PBE predicts that TiBeB (Cmcm, no. 63) has a density ρ of 3.36 g cm⁻³, an energy relative to competing phases of 445 meV per atom, an E_coh of 5.28 eV/atom and an electronic DOS g(EF) of 0.56 per eV per atom.
r²SCAN predicts that BiTaO4 (bismuth tantalate) (I41/amd, no. 141) has a density ρ of 7.98 g cm⁻³, an energy relative to competing phases of 185 meV per atom and an E_coh of 5.81 eV/atom. When BiTaO4 (phase not stated) is measured, the density is 9.149 g/cm³ (from XRD lattice parameters).